1. surface reaction CHC(CF₃)O(ads) + O(ads) → CC(CF₃)O(ads) + OH(ads) on Ru(0001): harmonic transition-state theory on r2SCAN+rVV10//rev-vdW-DF2 (remark: the same calculation in rev-vdW-DF2 missed its lab check on barriers) log10 of the forward rate coefficient in s⁻¹ per surface site at 200 °C, for unit coverages of the reactants -3.6, log10 of the forward rate coefficient in s⁻¹ per surface site at 300 °C, for unit coverages of the reactants -0.6, log10 of the forward rate coefficient in s⁻¹ per surface site at 400 °C, for unit coverages of the reactants 1.5, base-10 logarithm of the per-site reverse rate constant in s⁻¹ at 300 °C and unit coverages 4.2
2. Al(CH₃)Br* dissociation to Al(CH₃)* + Br* at the (110) surface of molybdenum: harmonic transition-state theory on rev-vdW-DF2 (remark: this method missed its lab check on barriers; a bond is so stretched that an adsorbate may be little more than its pieces) log10 of the rate constant of the forward reaction in s⁻¹ at 200 °C 12.3, log10 of the rate constant of the forward reaction in s⁻¹ at 300 °C 12.3, log10 of the rate constant of the forward reaction in s⁻¹ at 400 °C 12.3